Task: estimate the TPSS result for NaCl-type silver monofluoride (-2.4% uniaxial strain along [001]) (remark: doubtful).
Answer: DOS near EF (about ±0.2 eV) 0.185 states/eV per atom

Task: estimate the PBE0@PBE result for LaSi2NbO8 (I-4m2) (+0.75% biaxial strain in the (001) plane).
Answer: calculated energy band gap 5.02 eV

Task: estimate the HSE06@PBE result for CaK2C2O6 (R-3m) (-1.5% biaxial strain in the (0001) plane).
Answer: calculated energy band gap 6.15 eV

Task: estimate the PBEsol result for antiperovskite MgCo3C (Pm-3m) (remark: doubtful: it includes the strain energy of another functional's geometry).
Answer: E_f -0.09 eV atom⁻¹

Task: estimate the PBE result for ZnGa4 intermetallic (Ccce) (on the lattice of AuGa4).
Answer: calculated energy band gap 0.00 eV

Task: estimate the PBEsol result for the yttrium scandium gallium nitride YScGaN3 (Cm) (-1% biaxial strain in the (001) plane).
Answer: me* 0.26 mₑ

Q: What does HSE03 give for the strontium tin titanium oxide SrSnTi2O6 (P4/mmm)?
A: The calculated energy band gap is 2.33 eV.

Task: estimate the optB88-vdW result for ZrSnS2Se2 (P2/m) (+1.5% biaxial strain in the (100) plane) (remark: doubtful: the average over energy may be far from the value at the Fermi level itself, and can even change the other way).
Answer: DOS near EF (about ±0.2 eV) 0.209 states/eV per atom

Q: What does PBEsol give for GeSi3O8 (Immm) (+2.25% biaxial strain in the (001) plane)?
A: The strain energy is 19.41 meV/atom and the average in-plane normal stress (+ tensile, − compressive) is 16.12 GPa.

Task: estimate the HSE06@PBE result for TaNbO5 (C2/m).
Answer: calculated direct band gap 3.720 eV

Q: What does optB88-vdW give for MoNbS3Se (P3m1)?
A: The DOS near EF (about ±0.2 eV) is 0.466 states/eV per atom.

Q: What does PBE give for SiSn (Amm2) (remark: doubtful)?
A: The DOS near EF (about ±0.2 eV) is 0.097 states/eV per atom.